Simulation summary

- SrBiCuS$_{2}$Se in Cmcm, in the unit cell of SrYCuS$_{2}$Se: r²SCAN average electron effective mass 0.33 m₀
- Rb$_{2}$PbSe$_{2}$ in Ibam, in the unit cell of Rb$_{2}$PbTe$_{2}$: GGA-PBEsol average electron effective mass 1.32 m₀